{"formula": "gaseous SbClBr", "case": "name: bromochloroantimony", "xc": "binary-encounter-Bethe (BEB) theory on Hartree-Fock orbitals with an ωB97M-V threshold", "remark": "this method missed its lab check", "peak total electron-impact ionization cross section [Å²]": 11.5}
{"formula": "non-crystalline In2O3", "case": "O atom (neighbours In at 2.05 Å (which has 4 O), In at 2.09 Å (5 O), In at 2.10 Å (6 O); 2.91 Å from the defect) at an O vacancy (charge 0; the missing O was bonded to 4 In; nearest metals In at 1.9 Å, In at 2.1 Å, In at 2.3 Å, In at 2.8 Å and In at 3.9 Å)", "xc": "HSE06 ΔSCF on r2SCAN geometries", "remark": "not checked against measurements; a learned potential made the glass; the structure isn't a minimum in HSE06; it may ionize in a larger cell", "core-level O 1s binding-energy shift (relative to its element's mean in the defect-free film) [eV]": -0.24}
{"formula": "clean (100) surface of TiN", "case": "Cl atom (in Cl3Zr; bonded to Zr, and to Ti of the surface; one of 3 alike) of the adsorbed product of the step ZrCl4 → ZrCl3* + Cl*, surface coverage 0.86 nm⁻²", "xc": "RPBE ΔSCF on r2SCAN+rVV10 geometries", "remark": "not checked against measurements; the product may have lower forms", "core-level Cl 2p3/2 binding-energy shift (relative to Cl bonded to Zr in gaseous ZrCl4, after adding the adsorbate-free surface's work function) [eV]": -3.75}
{"formula": "gaseous SiMe(OSiH3)", "case": "name: methyl(siloxo)silicon", "xc": "binary-encounter-Bethe (BEB) theory on G0W0 levels//ωB97X-D3(BJ)", "remark": "this method missed its lab check", "peak total electron-impact ionization cross section [Å²]": 12.5}